Simulation summary

## amorphous ternary oxide containing indium and zinc in a mole ratio of 2 to 1, O atom (bonded to 3 In and 1 Zn; 3.63 Å from the defect) at an O vacancy (charge 0; the missing O was bonded to 1 In and 2 Zn; nearest metals Zn at 1.7 Å, In at 1.8 Å, Zn at 2.4 Å, In at 3.5 Å and In at 3.5 Å)
r2SCAN results
remark: not checked against measurements; a learned potential made the glass; includes a lasting rearrangement of the glass; with the core hole its sign may differ
initial-state O 1s core-level binding energy shift relative to the O average in the defect-free film: 0.41 eV
O 1s binding energy shift in the initial-state approximation, relative to the same atom without the defect: 0.03 eV

## (0001)-oriented β-Si₃N₄ with 6.0 OH and 6.0 NH surface species per nm², band of the Si-O stretch of O bonded to Hf and Si (mixed with the Hf-O stretch of O bonded to Hf and Si; one mode per cell) at the reacting site after the step O-H* + HfCl4 → O-HfCl3* + HCl, 1.5 nm² cell
HSE06-D3(BJ) results
remark: such values missed their lab check in r2SCAN+rVV10; the product may have lower forms
harmonic wavenumber: 1029 cm-1

## α-cristobalite SiO2(101) with 4.9 single silanols per nm², band of the rock of CH3 bonded to C (mixed with the Hf-N stretch of N bonded to two C and Hf; symmetric N-C stretch of CH2 bonded to C and N; the 5th highest in wavenumber of 7 such; one mode per cell) at the reacting site after the step O-H* + Hf(NEt2)4 → O-Hf(NEt2)3* + HNEt2, 1.6 nm² cell
r2SCAN+rVV10 results
remark: such values missed their lab check in r2SCAN+rVV10; the product may have lower forms
harmonic wavenumber: 598 cm-1
harmonic frequency ω of the deuterated analog (D for H): 510 cm-1

## pre-reaction complex of the gas-phase oxidative addition PtCl₂(CO) + SiHCl₃ → PtH(SiCl₃)Cl₂(CO), singlet
r2SCAN-D4//ωB97X-D3(BJ) results
remark: not checked against measurements
H(298 K) − ΣH(free reactants, 298 K): -64.4 kJ/mol

## amorphous ternary oxide containing indium and gallium in a mole ratio of 1 to 2, O atom (bonded to 2 In and 2 Ga; 3.75 Å from the defect) at an O vacancy holding two H (charge +2; as one H on metal and a hydroxyl; the missing O was bonded to 2 In and 1 Ga; nearest metals Ga at 1.9 Å, In at 2.7 Å, Ga at 3.0 Å, Ga at 3.2 Å and In at 3.4 Å)
r2SCAN results
remark: not checked against measurements; a learned potential made the glass; without the cell's charged background, about 0.2 eV higher per unit of positive charge; with the core hole its sign may differ
initial-state O 1s core-level binding energy shift relative to the O average in the defect-free film: -0.17 eV
O 1s binding energy shift in the initial-state approximation, relative to the same atom without the defect: 0.19 eV

## reaction Ru(EtCp)(dmpd)* → Ru(cyclo[C(CH2CH3)CCHCHCH])(dmpd)* + H* on Ru(10-15), dmpd: 2,4-dimethylpentadienyl
harmonic transition-state theory on optB88-vdW//rev-vdW-DF2 results
remark: the same calculation in rev-vdW-DF2 missed its lab check on barriers; the barrier may be far too high, as the path may not begin at the reactant's lowest pose; no saddle, as the path falls straight to the products
log10 k_fwd (s⁻¹) at 200 °C: 9.1
log10 k_fwd (s⁻¹) at 300 °C: 9.7
log10 k_fwd (s⁻¹) at 400 °C: 10.1

## ordered Hf₀.₅Zr₀.₅O₂ (space group Pc, no. 7), (Mg_Hf–C_O) defect complex, polar orthorhombic phase, Hf and Zr in alternate (001) planes, charge -2, on the O site with 2 Hf at 2.04 to 2.14 Å and 1 Zr at 2.17 Å, atom: Mg with 6 O at 1.98 to 2.40 Å and 1 C at 2.21 Å, part of the defect
PBEsol ΔSCF on r2SCAN geometries results
remark: such values missed their lab check, which had only other elements; the frozen core may make Mg's shifts 10 to 20% too large
Mg 2p binding energy minus that of magnesium substituting for hafnium in charge state -2: -0.35 eV

## gaseous PdF(acac), name: (acetylacetonato)fluoropalladium
G0W0@ωB97X-D3(BJ)//ωB97X-D3(BJ) results
remark: not checked against measurements
ionization energy of occupied level 19, counted from the highest, degenerate levels grouped: 17.4 eV
ionization energy of occupied level 20, counted from the highest, degenerate levels grouped: 18.5 eV
ionization energy of occupied level 21, counted from the highest, degenerate levels grouped: 20.0 eV
ionization energy of occupied level 22, counted from the highest, degenerate levels grouped: 23.2 eV
ionization energy of occupied level 23, counted from the highest, degenerate levels grouped: 24.5 eV
ionization energy of occupied level 24, counted from the highest, degenerate levels grouped: 25.3 eV

## ordered ZnSe₀.₂₅S₀.₇₅ (space group P-43m, no. 215), Pt_Zn, an ordered alloy
r2SCAN with HSE06 band edges results
remark: spin-orbit coupling matters here, and is left out; less sure for a partly filled d or f shell; the host's gap may be too narrow
(0/+) defect level above the top of the valence band: 0.82 eV
(0/+) defect level below the bottom of the conduction band: 2.21 eV
(−/0) defect level above the top of the valence band: 1.78 eV
(−/0) defect level below the bottom of the conduction band: 1.25 eV
(2−/−) defect level above the top of the valence band: 2.60 eV
(2−/−) defect level below the bottom of the conduction band: 0.43 eV

## layered hexagonal (held flat) Al0.75Sc0.25N with Ca on 2.08% of the cation sites and O on 2.08% of the anion sites, stress-free, one quasi-random Al35Sc12CaN47O cell
r2SCAN+rVV10 results
average volume per cation: 21.44 Å^3
c-to-a ratio: 1.253

## amorphous ternary oxide containing gallium and zinc in a mole ratio of 1 to 2, O atom (bonded to 2 Ga and 1 Zn; 2.49 Å from the defect) at interstitial H (charge -1; as a hydroxyl; nearest metals Ga at 2.3 Å, Ga at 2.5 Å, Ga at 2.5 Å, Zn at 3.0 Å and Zn at 3.5 Å)
r2SCAN results
remark: not checked against measurements; a learned potential made the glass; metals trap two of the electrons, and in HSE06 such forms are almost never as stable as charge +1; without the cell's charged background, about 0.2 eV higher per unit of positive charge; with the core hole its sign may differ
initial-state O 1s core-level binding energy shift relative to the O average in the defect-free film: 0.05 eV
O 1s binding energy shift in the initial-state approximation, relative to the same atom without the defect: -0.31 eV

## bare tetragonal SrTiO3(001), TiO2-ended, ordered monolayer of the alcohol C8H18O (R-OH → RO* + H*, R = octyl, H* on a surface anion), 4.95 molecules per nm², 3 per cell
rev-vdW-DF2 results
remark: this kind of calculation missed its lab check; such changes were mostly too negative
surface-dipole contribution to the work function change on coating (vacuum-level step, no band bending): -0.86 eV

## antiferroelectric orthorhombic (Pbca) HfO₂ doped with nitrogen at 3.12% of the anion sites and compensated by vacancies at 1.56% of the oxygen sites, clamped to the polar phase's (111) plane at +2% biaxial strain, in its own lowest orientation, Hf32O61N2 cell
PBEsol results
remark: not checked against measurements
energy relative to the polar orthorhombic Pca2_1 film: -9.6 meV per formula unit

## gas-phase reaction Pt(C5H7O2)2 + NH₂ → Pt(CH₃C(O)CHC(CH₂)O)(C5H7O2) + NH₃, acac: acetylacetonate
transition-state theory with Eckart tunneling on PW6B95-D3(BJ)//ωB97X-D3(BJ) results
remark: not checked against measurements
base-10 logarithm of the limiting high-pressure rate constant k∞ in cm³ molecule⁻¹ s⁻¹ at 100 °C: -14.9
base-10 logarithm of the limiting high-pressure rate constant k∞ in cm³ molecule⁻¹ s⁻¹ at 200 °C: -14.5
base-10 logarithm of the limiting high-pressure rate constant k∞ in cm³ molecule⁻¹ s⁻¹ at 300 °C: -14.2
base-10 logarithm of the limiting high-pressure rate constant k∞ in cm³ molecule⁻¹ s⁻¹ at 400 °C: -14.0

## zinc-blende GaAs (space group F-43m), Ga on As's site next to Zn on Ga's site, charge 0, spin 1/2, about Cs symmetry, nucleus: As with 4 Ga at 2.46 to 2.48 Å, 3.77 Å from the atom with the most spin, mean of 2 alike
DD-PBE0 on HSE06 geometries results
remark: probably depends on the cell's size; the isotropic part lacks core polarization
isotropic part of the ⁷⁵As hyperfine interaction: 17.6 MHz
axial hyperfine interaction parameter b for ⁷⁵As (where A∥ = a + 2b): 11.0 MHz

## all-amorphous HfO₂-on-Al₂O₃ stack, Hf atom (bonded to 7 O at 1.99 to 2.50 Å; 2.9 Å from the defect's centre; 1.0 Å into the amorphous HfO2 from the interface) at interstitial H (charge +1; 0.6 Å into the amorphous HfO2 from the interface) in a stack
PBEsol ΔSCF on HSE06 geometries results
remark: atoms' shifts narrowly missed their lab check; one small model of the interface; includes a wider rearrangement of the stack; the frozen core made Hf's shifts 21% too large in test molecules
change in the same atom's Hf 4f binding energy on introducing the defect: 0.21 eV
Hf 4f chemical shift due to initial-state effects, relative to the same atom in the defect-free system: 0.21 eV
Hf 4f ΔBE, final-state part (with defect minus without, same atom): 0.00 eV

## 3C-SiC (space group F-43m), Al on Si's site next to Al on Si's site, in its lowest form at each charge
DD-r2SCAN results
remark: not checked against measurements
(−/0) defect level above the top of the valence band: 0.27 eV
pressure coefficient of ε(0/-1) − EV: 1 meV/GPa
d(EC − ET)/dp, 0/-1 level: -3 meV/GPa

## the aqueous conversion of [Ni(H2PO4)3(H2O)3]⁻ (octahedral, triplet, ligand bound by 3 phosphoryl O, protonated at phosphoryl O ×6) to [Ni(H2PO4)3(H2O)2]⁻ (octahedral, triplet, ligand bound by 4 phosphoryl O, protonated at phosphoryl O ×6), balanced by liquid water; ligand, in any protonation state: phosphate
PBE0-D3(BJ)/SMD//B3LYP-D4 with no outer waters results
remark: not checked against measurements
standard free energy change ΔG° at 25 °C: 12.0 kJ/mol

## TaBr₅* → TaBr₄* + Br* step on Al-terminated Al₃Ta(110) at a C₂H₅ precoverage of 5.0 nm⁻², 1.4 nm² cell
harmonic transition-state theory on RPBE//rev-vdW-DF2 results
remark: the layer rearranges into a higher form than its reference, and a lower one may exist; may be too fast, as any rise to the separated fragments isn't counted
log₁₀ of the reaction probability per gas-surface collision at 300 °C, without blocking by the layer: -18.9

## (V_N + H) near the interface of GaN(1-100) with overlying SiO₂, 0.5 Å into the GaN from interface 1
r2SCAN results
remark: one site in one model; includes a wider rearrangement of the stack; not checked against measurements
energy required to remove the H atom to a free neutral atom at fixed defect charge -2: 2.72 eV

## a-Al₂O₃ functionalized with OH at 7.2 groups/nm², Pt atom (in a molecule with no bond to the surface; bonded to 8 C) of intact adsorbed Pt(MeCp)Me3, coverage 0.90 per nm²
PBEsol ΔSCF on r2SCAN+rVV10 geometries results
remark: its lab check passed, but had no case like this; one small patch, and a learned potential made the glass; the surface is metastable, as it has a lower form; its calibration, in a metal, may not carry over; less sure for a transition metal in a compound
binding energy Eb of the platinum 4f7/2 level with respect to the vacuum level of the surface without adsorbates (calibrated to one measured line): 78.04 eV

## homogeneous gas-phase protolytic reaction between ScCl₃ and CH₃CH₂OH producing Sc(CH₃CH₂O)Cl₂ and HCl
ωB97M-V//ωB97X-D3(BJ) results
remark: this method missed its lab check on transition metals' reaction enthalpies
molar reaction enthalpy ΔrH at T = 298 K: 8.1 kJ/mol
ΔrG(100 °C, 1 bar): 7.7 kJ/mol
ΔrG(200 °C, 1 bar): 8.1 kJ/mol
ΔrG(300 °C, 1 bar): 8.6 kJ/mol
ΔrG(400 °C, 1 bar): 9.0 kJ/mol

## tantalum (Ta) (space group P4₂/mnm, no. 136), sulfur diffusing interstitially
r2SCAN+rVV10 on rescaled r2SCAN geometries results
remark: not checked against measurements
[001] migration barrier ΔE_mig without zero-point vibrational energy (ZPVE): 1.07 eV
diffusion barrier along [001] with r2SCAN zero-point correction: 1.05 eV

## Hf0.5Zr0.5O2/SiO2 on Si(001), O atom (bonded to 2 Si at 1.67 Å with an angle of 164°; 2.7 Å from the defect's centre; 2.8 Å into the amorphous SiO2 from the Si/SiO2 interface at the channel's lower face) at interstitial H (charge +1; 2.8 Å into the amorphous SiO2 from the SiO2/Hf0.5Zr0.5O2 interface nearest the channel's lower face) in a stack
HSE06 ΔSCF results
remark: atoms' shifts narrowly missed their lab check; one small model of the interface
change in the same atom's O 1s binding energy on introducing the defect: 0.41 eV

## initially bare Mo(110), then modified (added F: 4.8 per nm²), recoil ejection of F from the surface, kick along the outward normal to the F atom, which has 3 F-Mo bonds to the surface and is outermost, 0.84 nm² cell at 0 K, one trajectory after a recoil of 5.613 eV
r2SCAN molecular dynamics results
remark: the fragment may still share charge with the slab where its flight was stopped
upward displacement of the F atom at 7.32 fs: 0.54 Å
upward displacement of the F atom at 15.6 fs: 1.07 Å
upward displacement of the F atom at 23.72 fs: 1.51 Å
upward displacement of the F atom at 35.4 fs: 2.04 Å
upward displacement of the F atom at 49.33 fs: 2.57 Å
upward displacement of the F atom at 62.14 fs: 3.02 Å

## baddeleyite-type hafnia, (Oᵢ–Zr_Hf) defect complex, charge -1, spin 1/2, about C1 symmetry, nucleus: Zr with 8 O at 2.06 to 2.38 Å, part of the defect, 2.35 Å from the atom with the most spin
PBEsol on HSE06 geometries results
remark: this charge is never the stable one
quadrupolar coupling constant of ⁹¹Zr: -33.4 MHz
atomic spin population (Voronoi partitioning): -0.003 electrons

## acetylacetone (enol) adsorbed on fluorinated anatase TiO2(001), with 4.7 terminal F per nm², coverage 0.78 per nm², intact
r2SCAN+rVV10 results
remark: not checked against measurements; the real surface's reconstruction is left out
adsorption energy, defined as E(adsorbate/surface) − E(surface) − E(free adsorbate): -1.37 eV

## bare monoclinic ZrO2(-111), Cl atom (bonded to Si, and to Zr of the surface; Cl-Si 2.15 Å, Cl-surface Zr 2.81 Å) of intact adsorbed SiHCl3, coverage 0.75 per nm²
r2SCAN ΔSCF on r2SCAN+rVV10 geometries results
remark: not checked against measurements; at best metastable, as a reacted form is lower
ΔBE(Cl 2p3/2) vs. Cl bonded to Si in SiHCl₃(g): -1.63 eV
Cl 2p3/2 binding-energy shift excluding final-state relaxation, relative to Cl bound to Si in gaseous SiHCl₃: -0.06 eV
Cl 2p3/2 core-level shift minus its initial-state part, relative to Cl bonded to Si in gas-phase SiHCl₃: -1.57 eV

## bare Al(111), N atom (bonded to N, and to 3 Al of the surface) of intact adsorbed N2O, coverage 0.91 per nm²
PBEsol ΔSCF on r2SCAN+rVV10 geometries results
remark: its lab check passed, but had no case like this; at best metastable, as a reacted form is lower
N 1s core-level binding energy (CLBE, Fermi-level reference, aligned to one measured peak): 398.16 eV

## amorphous multicomponent oxide with In, Ga and Zn cations in a mole ratio of 5:1:3, O atom (bonded to 2 In and 2 Zn; 2.43 Å from the defect) at interstitial H (charge +1; as a hydroxyl; nearest metals Zn at 2.4 Å, Ga at 2.4 Å, In at 2.4 Å, In at 2.5 Å and Zn at 2.6 Å)
r2SCAN results
remark: not checked against measurements; a learned potential made the glass; without the cell's charged background, about 0.2 eV higher per unit of positive charge; with the core hole its sign may differ
initial-state O 1s core-level binding energy shift relative to the O average in the defect-free film: 0.00 eV
O 1s binding energy shift in the initial-state approximation, relative to the same atom without the defect: 0.12 eV

## SiH₂Cl adsorbed on Co/Si-terminated CoSi(100) precovered with 1.9 (EtCp) per nm², 1.56 nm² cell
r2SCAN+rVV10//rev-vdW-DF2 results
remark: the same calculation in rev-vdW-DF2 missed its lab check on clean surfaces; the slab's lower magnetic state isn't used
formation energy E_f with respect to gaseous SiH₄, HCl and H₂: -2.42 eV

## bilayer of WSiGeN4 (N-Ge-N-W-N-Si-N from the bottom) on WSi2N4 in AbBcBbA AcCbCcA stacking, sites lettered from the bottom, anions in capitals, strained to a common lattice
rev-vdW-DF2 results
remark: not checked against measurements
energy of this stacking minus that of AbBcBbA BaAcAaB stacking: 72.71 meV per unit cell
interlayer separation measured between the facing planes of atoms: 3.427 Å
potential step (top vacuum minus bottom vacuum): 534.9 mV